crystal	system	method	remark	As 3d binding-energy shift from the defect-free crystal in the initial-state approximation (average of 2 atoms 3.5 Å from the defect center) [eV]	initial-state ΔEB(As 3d) w.r.t. perfect crystal (avg. of 2 atoms at r = 5.3 Å from defect center, lower-valued of 2 site types at this r) [eV]	initial-state ΔEB(As 3d) w.r.t. perfect crystal (avg. of 2 atoms at r = 5.3 Å from defect center, higher-valued of 2 site types at this r) [eV]	initial-state As 3d BE shift vs. pristine bulk (one atom at 6.0 Å from the defect center, lower-valued of 2 distinct environments there) [eV]	initial-state As 3d core-level binding energy shift relative to the pristine crystal for an atom 6.0 Å from the defect center (higher value of 2 inequivalent site types at that distance) [eV]
ZB gallium arsenide	complex of a substitutional silicon impurity at the arsenic site and a substitutional selenium impurity at the arsenic site (Si_As–Se_As), defect charge of 0	r2SCAN	such values missed their lab check; one k-point can split like atoms by about 0.3 eV	0.00	-0.11	0.11	-0.11	0.12